DFT results

Task: estimate the PBEsol result for Ta₃Si₅Ge [C2].
Answer: average distance from Si to its 14 nearest neighbors 2.854 Å and average distance from Ge to its 14 nearest neighbors 2.861 Å